Simulation summary

PBE run on Sc2Zr2Al3 (P6/mmm), in the unit cell of Sc2Ta2Al3 finished: electronic DOS in a window of about ±0.2 eV centered on the Fermi energy = 0.738 states/eV per atom
vdW-DF-cx run on full-Heusler FeCo2Ge (remark: doubtful) finished: electronic DOS in a window of about ±0.2 eV centered on the Fermi energy = 0.967 states/eV per atom, spin polarization near the Fermi level = -59.04 %
PBEsol run on PdZrP2 (P4/nmm) finished: electronic DOS in a window of about ±0.2 eV centered on the Fermi energy = 0.528 states/eV per atom
revPBE run on ThCr2Si2-type LaCo2Si2 (I4/mmm) finished: electronic DOS in a window of about ±0.2 eV centered on the Fermi energy = 0.778 states/eV per atom
AM05 run on MoAlN2 (P3m1) finished: electronic DOS in a window of about ±0.2 eV centered on the Fermi energy = 0.734 states/eV per atom, average v_F = 2.387 10⁵ m/s
PBEsol run on ordered NiSi0.25Ge0.75 (Pm) finished: electronic DOS in a window of about ±0.2 eV centered on the Fermi energy = 0.296 states/eV per atom
r2SCAN run on IrCu (P-6m2), ε_biax = +1.5% in the (0001) plane finished: electronic DOS in a window of about ±0.2 eV centered on the Fermi energy = 1.228 states/eV per atom, average v_F = 2.907 10⁵ m/s, energy relative to the unstrained structure = 9.443 meV/atom, half-trace of the in-plane stress tensor (compression negative) = 7.121 GPa
PBEsol run on rock-salt vanadium monocarbide finished: electronic DOS in a window of about ±0.2 eV centered on the Fermi energy = 0.542 states/eV per atom, average v_F = 4.833 10⁵ m/s, Voigt–Reuss–Hill shear modulus = 234.6 GPa, Hill Young's modulus E_H = 568.7 GPa, C11 = 712.8 GPa, C12 = 137.9 GPa [expt.: shear modulus = 163 GPa (polycrystal, 298 K), Young's modulus = 430 GPa (cubic)]
revPBE run on HfNbSi2 (Pmmm) finished: electronic DOS in a window of about ±0.2 eV centered on the Fermi energy = 0.540 states/eV per atom, average v_F = 5.319 10⁵ m/s
PBE+D3(BJ) run on Au2CdGeO4 (P-3m1) finished: electronic DOS in a window of about ±0.2 eV centered on the Fermi energy = 0.547 states/eV per atom
PBEsol run on ε-iron finished: electronic DOS in a window of about ±0.2 eV centered on the Fermi energy = 1.175 states/eV per atom, average v_F = 3.710 10⁵ m/s, Voigt–Reuss–Hill shear modulus = 206.1 GPa, Hill Young's modulus E_H = 510.4 GPa [expt.: Fe (α bcc, Im-3m): shear modulus = 82 GPa; Fe (α, Im-3m): Young's modulus = 210 GPa (293 K)]
WC run on GaAlNAs (Pmm2) finished: electronic DOS in a window of about ±0.2 eV centered on the Fermi energy = 0.165 states/eV per atom, average v_F = 4.722 10⁵ m/s
LAK run on RuTiCN (P6_3mc) finished: electronic DOS in a window of about ±0.2 eV centered on the Fermi energy = 0.407 states/eV per atom
r2SCAN run on Ni2ZnSi (Fm-3m) finished: electronic DOS in a window of about ±0.2 eV centered on the Fermi energy = 0.413 states/eV per atom, average v_F = 7.240 10⁵ m/s, Voigt–Reuss–Hill shear modulus = 52.94 GPa, Hill Young's modulus E_H = 145.9 GPa, C11 = 226.0 GPa, C12 = 185.4 GPa
PBEsol run on PtSn4 (Ccce) finished: electronic DOS in a window of about ±0.2 eV centered on the Fermi energy = 0.344 states/eV per atom
r2SCAN+D3(BJ) run on Mg2SbS2 (P6_3/mmc) (remark: doubtful) finished: electronic DOS in a window of about ±0.2 eV centered on the Fermi energy = 0.828 states/eV per atom
rev-vdW-DF2 run on TiReS4 (P-6m2) finished: electronic DOS in a window of about ±0.2 eV centered on the Fermi energy = 0.720 states/eV per atom
PBE run on Hf2Ti3SiCN3 (Imm2), at 3 GPa finished: electronic DOS in a window of about ±0.2 eV centered on the Fermi energy = 0.410 states/eV per atom
PBE run on PtNi3Si4 (Pm), ε_biax = -0.5% in the (001) plane finished: electronic DOS in a window of about ±0.2 eV centered on the Fermi energy = 0.271 states/eV per atom
PW91 run on LiMg2Ag (Fm-3m), ε_[111] = -0.75%, uniaxial finished: electronic DOS in a window of about ±0.2 eV centered on the Fermi energy = 0.342 states/eV per atom, average v_F = 10.35 10⁵ m/s, energy relative to the unstrained structure = 0.366 meV/atom, uniaxial stress (tension positive) = -0.735 GPa
PBEsol run on α-tungsten, ε_biax = -1% in the (110) plane finished: electronic DOS in a window of about ±0.2 eV centered on the Fermi energy = 0.452 states/eV per atom, average v_F = 8.343 10⁵ m/s, energy relative to the unstrained structure = 5.378 meV/atom, half-trace of the in-plane stress tensor (compression negative) = -5.779 GPa
r2SCAN run on Mg2LiGe (F-43m) (remark: doubtful) finished: electronic DOS in a window of about ±0.2 eV centered on the Fermi energy = 0.370 states/eV per atom, average v_F = 8.050 10⁵ m/s
PBE run on LaZn (Pm-3m) finished: electronic DOS in a window of about ±0.2 eV centered on the Fermi energy = 1.070 states/eV per atom, average v_F = 4.002 10⁵ m/s
LDA run on gamma''-iron mononitride, ε_biax = +0.5% in the (001) plane finished: electronic DOS in a window of about ±0.2 eV centered on the Fermi energy = 0.636 states/eV per atom, average v_F = 3.752 10⁵ m/s, energy relative to the unstrained structure = 0.306 meV/atom, half-trace of the in-plane stress tensor (compression negative) = 1.172 GPa
PBE run on AlMo (Cmmm) finished: electronic DOS in a window of about ±0.2 eV centered on the Fermi energy = 0.451 states/eV per atom
r2SCAN run on AgAl (Pm), ε_biax = +3% in the (001) plane, all other strains zero finished: electronic DOS in a window of about ±0.2 eV centered on the Fermi energy = 0.279 states/eV per atom, energy relative to the unstrained structure = 19.84 meV/atom, half-trace of the in-plane stress tensor (compression negative) = 5.972 GPa
PBEsol run on VCu2Ge (P4/mmm), on the lattice of VZn2Ge finished: electronic DOS in a window of about ±0.2 eV centered on the Fermi energy = 0.592 states/eV per atom, average v_F = 2.998 10⁵ m/s
r2SCAN run on Zn2FeSi (Fm-3m), on the lattice of Co2FeSi finished: electronic DOS in a window of about ±0.2 eV centered on the Fermi energy = 0.414 states/eV per atom, average v_F = 4.666 10⁵ m/s, spin polarization near the Fermi level = -35.90 %, maximum site-projected spin moment = 1.796 Bohr magnetons
PBE run on TaV2MoO6 (R3), +0.5% uniaxial strain along [0001] finished: electronic DOS in a window of about ±0.2 eV centered on the Fermi energy = 0.440 states/eV per atom, spin polarization near the Fermi level = 75.10 %, maximum site-projected spin moment = 1.469 Bohr magnetons, energy relative to the unstrained structure = 0.117 meV/atom, uniaxial stress (tension positive) = 1.077 GPa
PBEsol run on MoNi2Sn (Fm-3m), +1.5% biaxial strain in the (001) plane finished: electronic DOS in a window of about ±0.2 eV centered on the Fermi energy = 1.095 states/eV per atom, average v_F = 2.310 10⁵ m/s, spin polarization near the Fermi level = 31.65 %, maximum site-projected spin moment = 0.724 Bohr magnetons, energy relative to the unstrained structure = -0.977 meV/atom, half-trace of the in-plane stress tensor (compression negative) = -0.515 GPa
PBE+D3(BJ) run on WReSe4 (P-6m2) finished: electronic DOS in a window of about ±0.2 eV centered on the Fermi energy = 0.549 states/eV per atom, spin polarization near the Fermi level = 10.65 %, maximum site-projected spin moment = 0.316 Bohr magnetons
PBEsol run on Sn2SiGe3 (Imm2), -0.5% biaxial strain in the (001) plane finished: electronic DOS in a window of about ±0.2 eV centered on the Fermi energy = 0.058 states/eV per atom, energy relative to the unstrained structure = 0.474 meV/atom, half-trace of the in-plane stress tensor (compression negative) = -0.507 GPa